BaPtWO₆ in P312, no. 149 by LDA+U → volume 15 Å³ per atom
TaZr₃Mo₃Al in R3, no. 146 by HSE06 (remark: doubtful: it includes the strain energy of another functional's geometry) → formation energy 0.0 eV per atom
Ba₂Ra₄As₃I₃ in P1̄, no. 2 by PBEsol → transverse speed of sound in a polycrystal 1.517 km/s, elastic Debye temperature 143.9 K
GeSi₇ in I4̄2m, no. 121, +1% (001) biaxial strain by r²SCAN → volume 21 Å³ per atom
CuAgBr₂Cl₂ in C2, no. 5 by LDA (remark: not the ground state) → net magnetic moment 0.0 μB per atom
L12 Pd₃Sn, +3% (110) biaxial strain by PBEsol → energy relative to the unstrained cell 23.48 meV/atom, mean in-plane stress, positive in tension 7.955 GPa
Hf₂V₃Pt in R3̄m, no. 166, uniaxial ε_[0001] = +1.5%, ε_⊥ = 0 by r²SCAN (remark: without LO-TO splitting) → highest zone-center phonon frequency 315 cm⁻¹
Ag₂BC₂ in I4/mmm, no. 139 by optB86b-vdW → volume 12 Å³ per atom
HfOsCoGa in F4̄3m, no. 216, lattice fixed to that of HfFeCoGa by AM05 → density of states within about 0.2 eV of the Fermi level 0.209 states/eV per atom, mean Fermi velocity 2.623 10⁵ m/s, largest spin moment on one atom 0.000 μB
WMoVCrC₂ in P4mm, no. 99 by LAK → volume 11 Å³ per atom
La₂PtGe₃ in Imm2, no. 44, lattice fixed to that of La₂PtSi₃ by BLYP → density of states within about 0.2 eV of the Fermi level 0.433 states/eV per atom
HfRu₂B₂ in I4/mmm, no. 139, at p = 12 GPa by HISS+SOC → calculated band gap 0.0 eV
SrPtZn in P6̄m2, no. 187 by WC → calculated band gap 0.0 eV
V₂PdN in R3̄m, no. 166 by r²SCAN → formation energy -0.8 eV per atom
MnP-type platinum monogermanide in Pnma, no. 62, +1.5% (100) biaxial strain by HSE12s+SOC → density of states within about 0.2 eV of the Fermi level 0.208 states/eV per atom, energy relative to the unstrained cell 5.362 meV/atom, mean in-plane stress, positive in tension 3.531 GPa
RhPt5 in C2/m by PBEsol (remark: without LO-TO splitting) → highest zone-center phonon frequency 214 cm⁻¹
CaYAuTe₃ in Cmcm, no. 63 by PBEsol → bulk modulus 45 GPa
Ta₂NbPd₆Al₃ in Cmmm, no. 65 by PBEsol → volume 15 Å³ per atom
ZrPtPd₂ in P4/mmm, no. 123 by PBEsol (remark: without LO-TO splitting) → highest zone-center phonon frequency 198 cm⁻¹
SrYAlGa3 in R3m by r²SCAN → density of states within about 0.4 eV of the Fermi level 0.453 states/eV per atom, highest zone-centre vibration of the computed cell 278.7 cm⁻¹, energy of mixing from SrYAl4 and SrYGa4 in the F-43m structure -10.68 meV/atom
ZrTa2N in P4/nmm by PBEsol → volume 15 Å³ per atom
Sr2Ca2Bi2S in I4/mmm, -1.5% uniaxial strain along [001] by HSE06 → volume 34 Å³ per atom
SrNiSi in P4/nmm by MS-B86bl → density of states within about 0.2 eV of the Fermi level 0.611 states/eV per atom
LaAl2Si2 in P-3m1, +2% biaxial strain in the (0001) plane by PET-MAD-S 1.6 (machine-learned potential) → volume 22 Å³ per atom